| compound | theory | remark | result |
|---|---|---|---|
| the Σ3 (22-1)/(001)[1-10] asymmetric tilt grain boundary in fluorite CoSi2 | PBEsol + Landauer transport | the same calculation in r2SCAN missed its lab check on pure metals' clean boundaries; a lower structure may exist | RA 2.54 fΩ m²; mean electron reflection probability for incidence from the (22-1) grain 67.6 %; mean electron reflection probability for incidence from the (001) grain 66.9 %; Landauer conductance per unit area 0.2651 ×10¹⁵ S/m² |
| the reaction CHC* → C2* + H* on Rh(211) | rev-vdW-DF2 | this method missed its lab check | activation energy from the adsorbed reactant 1.05 eV |